According to r2SCAN, the (331) AcAuTl surface [F-43m] has an E$_{surf}$ of 0.8 J/m2. At the r2SCAN+rVV10 level, the (20-21) surface of NbAs [P-6m2] shows an E$_{surf}$ of 2.3 J/m2.